Computed values

crystal & system & theory & remark & result \\
\hline
gaseous GeCl2(NEtMe) & name: dichloro(ethylmethylamido)germanium & PBE0-D3(BJ)//ωB97X-D3(BJ) & not checked against measurements & vertical ionization energy 8.08 eV; vertical electron affinity 2.01 eV; adiabatic electron affinity 2.88 eV; anion vertical detachment energy 3.61 eV \\
gaseous Si(NHSiMe3) & name: (trimethylsilylamido)silicon & B2GP-PLYP-D3(BJ)//ωB97X-D3(BJ) & not checked against measurements & vertical ionization energy 6.40 eV; adiabatic ionization energy 6.09 eV \\
gaseous GeH(NMe2)2 & name: bis(dimethylamido)hydridogermanium & r2SCAN-D4//ωB97X-D3(BJ) & not checked against measurements & vertical ionization energy 6.50 eV; adiabatic ionization energy 5.96 eV; vertical electron affinity 0.61 eV; adiabatic electron affinity 1.52 eV; anion vertical detachment energy 2.19 eV \\
gaseous Se(NMe2)(OH) & name: (dimethylamido)(hydroxo)selenium & PBE0-D3(BJ)//ωB97X-D3(BJ) & not checked against measurements & vertical ionization energy 8.54 eV; adiabatic ionization energy 7.61 eV; adiabatic electron affinity 0.32 eV; anion vertical detachment energy 1.92 eV \\
gaseous AsMe2Ph & name: dimethyl(phenyl)arsine & B2GP-PLYP-D3(BJ)//ωB97X-D3(BJ) & not checked against measurements & vertical ionization energy 8.53 eV; adiabatic ionization energy 7.68 eV \\
gaseous C2F5CN & name: pentafluoropropionitrile & B2GP-PLYP-D3(BJ)//ωB97X-D3(BJ) & - & vertical ionization energy 14.10 eV \\
gaseous GaMe(OSiH3) & name: methyl(siloxo)gallium & ωB97M-V//ωB97X-D3(BJ) & not checked against measurements & vertical ionization energy 7.87 eV; adiabatic ionization energy 6.62 eV; vertical electron affinity 1.25 eV; adiabatic electron affinity 1.74 eV; anion vertical detachment energy 2.09 eV \\
gaseous PFCl2 & name: dichlorofluorophosphine & ωB97M-V//ωB97X-D3(BJ) & - & vertical ionization energy 10.82 eV \\
gaseous Pt(CO)2(OH2) & name: aquadicarbonylplatinum & ωB97M-V//ωB97X-D3(BJ) & not checked against measurements & vertical ionization energy 8.59 eV; vertical electron affinity 0.22 eV; adiabatic electron affinity (the anion is in loosely held pieces) 1.16 eV; anion vertical detachment energy (the anion is in loosely held pieces) 1.35 eV \\
gaseous HfPhCl3 & name: trichloro(phenyl)hafnium & PBE0-D3(BJ)//ωB97X-D3(BJ) & not checked against measurements & vertical ionization energy 9.35 eV; adiabatic ionization energy 8.86 eV; vertical electron affinity 0.80 eV; adiabatic electron affinity 0.94 eV; anion vertical detachment energy 1.82 eV \\
gaseous BMe(OMe)2 & name: dimethoxy(methyl)borane & CCSD(T)//ωB97X-D3(BJ) & not checked against measurements & vertical ionization energy 10.68 eV; adiabatic ionization energy 10.12 eV \\
gaseous Rh(C5Me5)(CO) & name: carbonyl(pentamethylcyclopentadienyl)rhodium & r2SCAN-D4//ωB97X-D3(BJ) & not checked against measurements; a ground state's spin is unsure & vertical ionization energy 6.04 eV; adiabatic ionization energy 5.91 eV; vertical electron affinity 0.97 eV; adiabatic electron affinity 1.37 eV \\
gaseous WBr2 & name: tungsten dibromide & r2SCAN-D4//ωB97X-D3(BJ) & not checked against measurements & vertical ionization energy 7.95 eV; adiabatic ionization energy 7.76 eV; vertical electron affinity 1.52 eV \\
gaseous OsO4 & name: osmium tetroxide & B2GP-PLYP-D3(BJ)//ωB97X-D3(BJ) & spin-contaminated & vertical ionization energy 13.32 eV \\
gaseous PH(OMe) & name: hydrido(methoxo)phosphorus & ωB97M-V//ωB97X-D3(BJ) & not checked against measurements & vertical ionization energy 8.04 eV; adiabatic ionization energy 7.77 eV; vertical electron affinity 0.51 eV; adiabatic electron affinity 0.83 eV; anion vertical detachment energy 1.08 eV \\
gaseous BClI & name: chloroiodoboron & PBE0-D3(BJ)//ωB97X-D3(BJ) & not checked against measurements & vertical ionization energy 8.33 eV; vertical electron affinity 0.74 eV; adiabatic electron affinity 1.51 eV; anion vertical detachment energy 2.39 eV \\
gaseous As(SiH3)2 & name: bis(silyl)arsenic & PBE0-D3(BJ)//ωB97X-D3(BJ) & not checked against measurements & vertical ionization energy 8.82 eV; adiabatic ionization energy (the cation is rearranged) 7.93 eV; vertical electron affinity 1.89 eV; adiabatic electron affinity 2.14 eV; anion vertical detachment energy 2.31 eV \\
gaseous HfCpH3 & name: (cyclopentadienyl)trihydridohafnium & PBE0-D3(BJ)//ωB97X-D3(BJ) & not checked against measurements & vertical ionization energy 9.50 eV; adiabatic ionization energy (the cation is rearranged) 7.79 eV; vertical electron affinity 0.18 eV; adiabatic electron affinity 0.40 eV; anion vertical detachment energy 0.62 eV \\
gaseous ScCl2(OMe) & name: dichloro(methoxo)scandium & ωB97M-V//ωB97X-D3(BJ) & not checked against measurements & vertical ionization energy 10.86 eV; adiabatic ionization energy 10.08 eV; vertical electron affinity 0.94 eV; adiabatic electron affinity 1.24 eV; anion vertical detachment energy 1.46 eV \\
gaseous VO(OMe)3 & name: trimethoxooxovanadium & B2GP-PLYP-D3(BJ)//ωB97X-D3(BJ) & not checked against measurements; spin-contaminated & vertical ionization energy 10.07 eV \\
gaseous (SiMe2OMe)2O & name: 1,3-dimethoxytetramethyldisiloxane & r2SCAN-D4//ωB97X-D3(BJ) & this method's mean absolute error is over its lab check's limit & vertical ionization energy 8.89 eV \\
gaseous ZnEt2 & name: diethylzinc (DEZ) & ωB97M-V//ωB97X-D3(BJ) & - & vertical ionization energy 8.70 eV \\
gaseous MoCl5 & name: molybdenum pentachloride & B2GP-PLYP-D3(BJ)//ωB97X-D3(BJ) & not checked against measurements & vertical ionization energy 8.86 eV; adiabatic ionization energy 8.88 eV; vertical electron affinity 3.60 eV; adiabatic electron affinity 3.98 eV; anion vertical detachment energy 4.07 eV \\
gaseous Ir(NMe2)3 & name: tris(dimethylamido)iridium & ωB97M-V//ωB97X-D3(BJ) & not checked against measurements & vertical ionization energy 6.74 eV; adiabatic ionization energy 6.72 eV; adiabatic electron affinity 0.06 eV; anion vertical detachment energy 1.04 eV \\
gaseous tBuBr & name: tert-butyl bromide & ωB97M-V//ωB97X-D3(BJ) & - & vertical ionization energy 9.86 eV \\
gaseous InEt2 & name: diethylindium & r2SCAN-D4//ωB97X-D3(BJ) & not checked against measurements & vertical ionization energy 6.60 eV; adiabatic ionization energy 5.73 eV; vertical electron affinity 0.75 eV; adiabatic electron affinity 1.20 eV; anion vertical detachment energy 1.37 eV \\
gaseous BMe2(OAc) & name: (acetato)dimethylborane & PBE0-D3(BJ)//ωB97X-D3(BJ) & not checked against measurements & vertical ionization energy 10.43 eV; adiabatic ionization energy 9.25 eV \\
gaseous HfCpBr3 & name: tribromo(cyclopentadienyl)hafnium & PBE0-D3(BJ)//ωB97X-D3(BJ) & not checked against measurements & vertical ionization energy 9.23 eV; adiabatic ionization energy 9.02 eV; vertical electron affinity 0.60 eV; adiabatic electron affinity 0.95 eV; anion vertical detachment energy 1.30 eV \\
gaseous InCl2(OH) & name: dichloro(hydroxo)indium & CCSD(T)//ωB97X-D3(BJ) & not checked against measurements & vertical ionization energy 11.77 eV; adiabatic ionization energy 10.74 eV; vertical electron affinity 0.89 eV; adiabatic electron affinity 2.07 eV; anion vertical detachment energy 3.20 eV \\
gaseous WI & name: tungsten monoiodide & CCSD(T)//ωB97X-D3(BJ) & not checked against measurements; includes a large, rough spin-orbit shift & vertical ionization energy 7.59 eV; adiabatic ionization energy 7.55 eV \\
gaseous CFClI2 & name: chlorofluorodiiodomethane & r2SCAN-D4//ωB97X-D3(BJ) & this method's mean absolute error is over its lab check's limit & vertical ionization energy 9.14 eV \\
gaseous GaMe2(AsH3) & name: (arsine)dimethylgallium & PBE0-D3(BJ)//ωB97X-D3(BJ) & not checked against measurements & vertical ionization energy 6.20 eV; adiabatic ionization energy 5.26 eV; vertical electron affinity 0.37 eV; adiabatic electron affinity 0.87 eV; anion vertical detachment energy 1.19 eV \\